{"compound": "Tl2Mn2O7", "space_group": "Fd-3m", "method": "HSE06 hybrid DFT", "computed band-gap energy [eV]": 1.19, "lab value": "optical gap = 1.6 eV (pyrochlore, 295 K, onset of optical conductivity, with absorption tail below, reflectance)"}
{"compound": "La4Ga3", "space_group": "R-3m", "method": "r2SCAN meta-GGA", "computed band-gap energy [eV]": 0.00}
{"compound": "Ba4AcIr3O12", "space_group": "C2/m", "method": "HSE06 hybrid DFT", "computed band-gap energy [eV]": 1.36}
{"compound": "Cs2AgAuTe2", "space_group": "P-6m2", "method": "HSE06 hybrid DFT", "computed band-gap energy [eV]": 0.24}
{"compound": "RbAgB2Br8", "space_group": "R-3", "method": "HSE06 hybrid DFT", "computed band-gap energy [eV]": 4.72}
{"compound": "Ba2SiP4-oP56", "method": "HSE06 hybrid DFT", "computed band-gap energy [eV]": 1.80}
{"compound": "Tl2ThBr6", "space_group": "P2_1/c", "method": "HSE06 hybrid DFT", "computed band-gap energy [eV]": 4.51}
{"compound": "CaZrF6", "space_group": "Cmme", "method": "HSE06 hybrid DFT", "computed band-gap energy [eV]": 8.64}
{"compound": "ScPd2Sb", "space_group": "I4/mmm", "method": "HSE06 hybrid DFT", "computed band-gap energy [eV]": 0.00}
{"compound": "Sr3Ca5Co4Fe4O24", "space_group": "P1", "method": "HSE06 hybrid DFT", "computed band-gap energy [eV]": 0.00}
{"compound": "CaB2O4", "space_group": "Cc", "method": "r2SCAN meta-GGA", "computed band-gap energy [eV]": 6.66}
{"compound": "Sr2LuRhO6", "space_group": "P2_1/c", "method": "HSE06 hybrid DFT", "computed band-gap energy [eV]": 0.83}
{"compound": "SrCoRuO6", "space_group": "P312", "method": "HSE06 hybrid DFT", "computed band-gap energy [eV]": 1.11}
{"compound": "Ba8Au3In2", "space_group": "Cmmm", "method": "r2SCAN meta-GGA", "computed band-gap energy [eV]": 0.00}
{"compound": "Sr2Ag12In5", "space_group": "R-3m", "method": "r2SCAN meta-GGA", "computed band-gap energy [eV]": 0.00}
{"compound": "Tl2Al2O(PO4)2", "space_group": "P-1", "method": "r2SCAN meta-GGA", "computed band-gap energy [eV]": 4.33}
{"compound": "CaBi3O7", "space_group": "Pnma", "method": "HSE06 hybrid DFT", "computed band-gap energy [eV]": 0.00}
{"compound": "CeSi2P6", "space_group": "Cmc2_1", "method": "HSE06 hybrid DFT", "computed band-gap energy [eV]": 1.42}
{"compound": "Nb5Te8", "space_group": "C2/m", "method": "HSE06 hybrid DFT", "computed band-gap energy [eV]": 0.00}
{"compound": "In7IrVO8", "space_group": "F-43m", "method": "r2SCAN meta-GGA", "computed band-gap energy [eV]": 0.20}
{"compound": "YZn2Al2", "space_group": "I4/mmm", "method": "r2SCAN meta-GGA", "computed band-gap energy [eV]": 0.00}
{"compound": "Pd8Al2Se", "space_group": "P4/mmm", "method": "r2SCAN meta-GGA", "computed band-gap energy [eV]": 0.00}
{"compound": "C3H4N4O", "space_group": "P21/c", "method": "HSE06 hybrid DFT", "computed band-gap energy [eV]": 5.24}
{"compound": "lonsdaleite-type Sn", "method": "HSE06 hybrid DFT", "computed band-gap energy [eV]": 0.00, "lab value": "Sn (α (gray tin), Fd-3m): band gap = 0.0 eV (zero-gap)"}
{"compound": "Ag2HfF6", "space_group": "P2_1/c", "method": "HSE06 hybrid DFT", "computed band-gap energy [eV]": 4.41}
{"compound": "Tl3AsSe4", "space_group": "Pnma", "method": "HSE06 hybrid DFT", "computed band-gap energy [eV]": 1.33}
{"compound": "CaFe3Si2O8(OH)", "space_group": "P21/c", "method": "HSE06 hybrid DFT", "computed band-gap energy [eV]": 1.67}
{"compound": "C12H12Cl4CuN2", "space_group": "P-1", "method": "HSE06 hybrid DFT", "computed band-gap energy [eV]": 2.39}
{"compound": "Sr2AmRuO6", "space_group": "P21/c", "method": "HSE06 hybrid DFT", "computed band-gap energy [eV]": 1.25}
{"compound": "Rb2HoBiS4", "space_group": "P2/m", "method": "HSE06 hybrid DFT", "remark": "4f levels left out", "computed band-gap energy [eV]": 2.75}
{"compound": "KNpS3", "space_group": "Pm-3m", "method": "r2SCAN+rVV10", "computed band-gap energy [eV]": 0.00}
{"compound": "RbCuTeBr6", "space_group": "C2", "method": "HSE06 hybrid DFT", "computed band-gap energy [eV]": 2.33}